A nearest-neighbor Hf(Al)–Ge(Al) pair in AlN (charge +1, spin 1/2, about C1 symmetry, nucleus: Al with 4 N at 1.88 to 1.90 Å, 5.3 Å from the atom with the most spin) was studied in HSE (remark: this charge is never the stable one), where its quadrupole coupling constant CQ(²⁷Al) equals 2.52 MHz, its electric field gradient asymmetry parameter equals 0.21, its N↑ − N↓ in the atom's Voronoi cell equals 0.005 electrons, its l = 0 projected spin population in the atom's PAW sphere equals 0.002 electrons and its local p-channel spin population (PAW-sphere projection) equals 0.002 electrons.